First-principles data

When YZnPO (space group R-3m) is calculated with r2SCAN, the shear modulus is 62 GPa and the Young's modulus is 156 GPa.
When wurtzite CdS (space group P63mc) is calculated with r2SCAN+rVV10, the shear modulus is 16 GPa and the Young's modulus is 44 GPa. In the lab, CdS (P63mc) shows a shear modulus of 15 GPa (hexagonal, 293 K, polycrystal average from single-crystal data) and a Young's modulus of 42 GPa.
When VCa₃O₄ (space group #166) is calculated with r2SCAN+U, the shear modulus is 90 GPa and the Young's modulus is 220 GPa.
When Co₃Fe₅ (space group #229) is calculated with r2SCAN, the shear modulus is 121 GPa and the Young's modulus is 304 GPa.
When PdBaGe₃ (space group #107) is calculated with r2SCAN, the shear modulus is 38 GPa and the Young's modulus is 98 GPa.
When VGaNa₂K₂N₄ (space group #14) is calculated with r2SCAN, the shear modulus is 29 GPa and the Young's modulus is 74 GPa.
We ran r2SCAN+rVV10 on CsZn4Ga5Te3Se3S6 (space group P1) and found that its shear modulus is 24 GPa and its Young's modulus is 60 GPa.
We ran r2SCAN+rVV10 on Bi₅InHg₂ (space group #8) and found that its shear modulus is 8 GPa and its Young's modulus is 21 GPa.